Calculated properties

Crystal; Space group; Case; Theory; Remark; Result
OH-terminated m-HfO₂(-111) (terminal OH: 2.3 nm⁻², bridging OH: 2.3 nm⁻²); -; C atom (bonded to 3 H and C) of intact adsorbed MeCHO, θ = 0.76 nm⁻²; PBEsol ΔSCF on r2SCAN+rVV10 geometries; "its lab check passed, but had no case like this; a bond of the surface opens"; core-level C 1s binding energy (from the vacuum level of the adsorbate-free surface, calibrated to one measured line) 289.58 eV
AlN; -; rhenium substitutional on aluminum, neutral, defect concentration 1 × 10²⁰ cm⁻³; PBEsol (partly with r2SCAN force constants) + T-matrix and Boltzmann transport; the same calculation in r2SCAN missed its lab check; "mean phonon-defect scattering rate from the force-constant change alone (2 THz) 0.72 ns⁻¹; mean phonon-defect scattering rate from the force-constant change alone (3 THz) 4.5 ns⁻¹; mean phonon-defect scattering rate from the force-constant change alone (4 THz) 20 ns⁻¹; mean phonon-defect scattering rate from the force-constant change alone (6 THz) 120 ns⁻¹; mean phonon-defect scattering rate from the force-constant change alone (8 THz) 80 ns⁻¹; mean phonon-defect scattering rate from the force-constant change alone (12 THz) 57 ns⁻¹"
free-standing fluorite-type CeO₂ (Fm-3m) nanosheet with (100) faces and 2 cation layers; -; nothing adsorbed on either face; one-shot HSE06 on r2SCAN+rVV10 orbitals and geometries; "not checked against measurements; it may have no barrier to the lower form; one-shot gaps come out too wide in this compound; only metastable; the k-mesh can miss a band edge"; "electron affinity (from the bulk band edge, face with the higher vacuum level) 2.77 eV; electron affinity (from the bulk band edge, face with the lower vacuum level) 2.73 eV"
Si; -; divacancy (v(Si)–v(Si)), spin magnetic moments of 1 and 0 μB in charge states -1 and -2, respectively; DD-r2SCAN; "the spin is unsure; may be a broken-symmetry spin state; such values missed their lab check"; emission width at 0 K (hole capture at charge -2) 0.09 eV
amorphous In-Ga-Zn oxide (In:Ga:Zn = 5:1:3); -; "O atom (bonded to 3 In and 1 Zn; to 2 In and 1 Zn without the defect; 3.32 Å from the defect) at an O vacancy (charge 0; the missing O was bonded to 4 In; nearest metals In at 1.7 Å, In at 1.9 Å, In at 2.1 Å, In at 2.6 Å and Zn at 3.2 Å)"; DFT-r2SCAN; "not checked against measurements; a learned potential made the glass; it may ionize in a larger cell; with the core hole its sign may differ"; "initial-state O 1s binding-energy shift (relative to its element's mean in the defect-free film) 0.13 eV; initial-state O 1s binding-energy shift (relative to the same atom without the defect) 0.21 eV"
NH* on Si-terminated tetragonal MoSi₂(112) precovered with 16.9 Si*/nm²; -; periodic surface cell of 1.24 square nanometres; rev-vdW-DF2; "the surface itself rearranges; the layer rearranges into a lower form than its reference"; "net Bader charge on the adsorbate -1.49 e; work function change on adsorption -0.17 eV; highest harmonic wavenumber of the adsorbate 3407 cm-1"
dissociation of adsorbed CH₃C(CH)NCCHN into adsorbed CH₃C(C)NCCHN and H on the Al/Co-terminated CoAl(110) surface; -; -; harmonic transition-state theory on r2SCAN+rVV10//rev-vdW-DF2; "the same calculation in rev-vdW-DF2 missed its lab check on barriers; the slab's lower magnetic state isn't used"; log10 of the backward rate constant in s⁻¹ (300 °C, per site at unit coverages) 7.3
Al3Nb; I4/mmm; randomly placed Nb vacancies, D022 structure, 6.2 per 100 lattice sites, or 25% of the Nb sites; DFT-PBEsol; -; density of states at the Fermi level 0.27 states/(eV atom)
the second transition state in the aqueous cleavage of the Si-Si bond of SiH(OH)2-SiH3 (a cluster model of silicon) by OH⁻; -; "3 further explicit waters, etchant at 1 mol/L, associative path; at this point: Si-Si breaks"; ωB97M-V/SMD//B3LYP-D4; -; "Si-Si Wiberg bond order (bond to the leaving group) 0.58; intrinsic atomic orbital charge on the central Si 1.43 e; intrinsic atomic orbital charge on the leaving Si -0.04 e"
one N atom replacing one O atom in a-InGaZnO₄ at a reduced density of 5.24 g/cm³; -; O site, originally CN = 4 with r(O–Zn) = 2.02, 2.04 Å and r(O–In) = 2.22, 2.23 Å, E_C − E_F = 0, w.r.t. ½N₂ and ½O₂; DD-PBE0; "a learned potential made the glass; not checked against measurements, and a related check on crystals missed; one site in one model"; formation energy (charge -1) 3.09 eV
a free-standing (010) film of 6 cation layers cut from polar orthorhombic (Pca21) Hf0.5Zr0.5O2; -; polar axis c, Hf and Zr in alternate planes, with 3 H2O taken up on each face per 27 Å² cell; LDA on r2SCAN+rVV10 geometries; not checked against measurements; "energy relative to the bulk monoclinic (P21/c) phase and free H2O at 0 K -224.4 meV per cation; energy of the crystal that it was cut from relative to the bulk monoclinic (P21/c) phase 43.3 meV per cation"
bare Mo(110); -; reaction AlMe2(OiPr) → AlMe2* + OiPr* (AlMe2(OiPr) = isopropoxodimethylaluminium), 1.12 nm² cell; r2SCAN+rVV10; other bonds change too; "Bader charge of the reacting Al atom at the transition state 1.71 e; Bader charge of the reacting O atom at the transition state -1.23 e"
α-quartz SiO₂; P3₂21; interstitial iron atom, charge +2, spin 2, about C1 symmetry, nucleus: O with 2 Si at 1.65 to 1.68 Å and 1 Fe at 2.21 Å, 2.21 Å from the atom with the most spin; r2SCAN on HSE06 geometries; -; "quadrupole coupling eQVzz/h of ¹⁷O 4.70 MHz; net spin on the atom (in its Voronoi cell) 0.040 electrons"
rock-salt Al₀.₇₅Sc₀.₂₅N with 6.25% Si substitution and 2.08% compensating cation vacancies (both per cation site); -; σ = 0, single SQS configuration, Al₃₂Sc₁₂Si₃N₄₈; r2SCAN+rVV10; not checked against measurements; lattice constant a 4.162 Å
pre-reactive complex for the protonolysis reaction TaI₅ + HCOOH → Ta(HCOO)I₄ + HI in the gas phase; -; singlet spin state; ωB97X-D3(BJ); -; "H-I distance (bond that the reaction forms) 2.42 Å; H-I Mayer bond order (bond that the reaction forms) 0.15"
bare C54-phase TiSi₂(001); -; inhibitor layer of butanethiol (bound by BuSH → C4H9S* + H*), 1.57 nm² periodic slab model; optB88-vdW//r2SCAN+rVV10; "r2SCAN+rVV10 missed its lab check on layers' densities and losses; the slab has a lower form"; saturation coverage (until sites run out or further molecules gain over 1.4 eV less than the first) 5.1 molecules per nm²
gaseous In(OH)3; -; name: trihydroxoindium; ωB97X-D3(BJ); -; "zero-point energy 1.074 eV; lowest harmonic wavenumber 114 cm-1; highest harmonic wavenumber 3894 cm-1"
asymmetric 50.1° grain boundary (2 -3 0)/(-2 8 -7) (Σ39) in bcc W; -; -; RPBE; not checked against measurements; grain boundary energy 2.52 J/m²
aqueous Si-Br bond hydrolysis in the halogen-etched Si model cluster SiH₂(SiH₃)-Br; -; associative mechanism, in pure water, 3 extra water molecules treated explicitly; LC-ωPBE-D3(BJ)/SMD//B3LYP-D4; this method missed its lab check; "Gibbs energy of the reactant complex relative to the separated reactants (25 °C) 22.6 kJ/mol; Gibbs energy of the intermediate relative to the separated reactants (adduct, 25 °C) 12.1 kJ/mol; Gibbs energy of the product complex relative to the separated reactants (25 °C) -10.1 kJ/mol"
clean (0001) surface of ruthenium; -; "reaction [C2H5O]* + HfCp(NMe2)3 → NMe2* + [C2H5O]Hf(C5H5)(NMe2)2 (HfCp(NMe2)3 = (cyclopentadienyl)tris(dimethylamido)hafnium) at a full inhibitor layer of ethanol (bound by EtOH → C2H5O* + ½ H2; 5.7 per nm²), less one molecule per cell,, 1.57 nm² periodic slab model"; rev-vdW-DF2//r2SCAN+rVV10; "not checked against measurements; the separated products may be too high"; reaction energy (from the separated reactants to the separated products) 0.29 eV
YAG (Y₃Al₅O₁₂); Ia-3d; interstitial tungsten atom; DD-RSH-CAM; -; "distance from the W atom to its nearest neighbour, O (charge +6) 1.78 Å; distance from the W atom to its nearest neighbour, O (charge +5) 1.83 Å; distance from the W atom to its nearest neighbour, O (charge +4) 1.88 Å; distance from the W atom to its nearest neighbour, O (charge +3) 2.02 Å; distance from the W atom to its nearest neighbour, O (charge +2) 2.00 Å; distance from the W atom to its nearest neighbour, O (charge 0) 2.16 Å"
oxidation of the Si-H bond in the SiGe cluster model Si(GeH₃)(SiH₃)(OH)-H by aqueous peracetic acid; -; 3 further explicit waters, etchant at 1 mol/L, a second alternative to the lowest path found, one-step oxidation; ωB97M-V/C-PCM//B3LYP-D4; "this method missed its lab check; probably too high, as this functional overestimates saddles with a long O-O bond"; Gibbs energy barrier at 25 °C (largest rise from the reactants or any minimum reached first) 137.3 kJ/mol
Cu; -; hydrogen hopping between interstitial positions, path: the lowest for long-range travel; DFT-r2SCAN; the same calculation in PBEsol missed its lab check; "migration volume (positive if pressure raises the barrier) 1.4 Å³; slope of the migration barrier with tensile biaxial strain in the (111) plane (minimum over orientations) -44 meV/%; slope of the migration barrier with tensile biaxial strain in the (111) plane (maximum over orientations) -9 meV/%; slope of the migration barrier with tensile strain under uniaxial stress along [100] -2 meV/%"
Ta₂N; P-31m; nickel impurity atoms dissolved, chemical potentials bounded by the elemental phases or spontaneous vacancy formation, competing compounds not considered; optB86b-vdW on r2SCAN geometries; not checked against measurements; "equilibrium activation energy of diffusion as an interstitial, from its most stable site (Ta-rich) 2.89 eV; equilibrium activation energy of diffusion as an interstitial, from its most stable site (N-rich) 4.44 eV"